Formula; Space group; System; Functional; Mean distance from Au to its 12 nearest neighbours [Å]; Mean distance from Ag to its 12 nearest neighbours [Å]
Ag1 Au1 Co4 Zn2; P2/m; (1,1) superlattice; LDA; 2.615; 2.613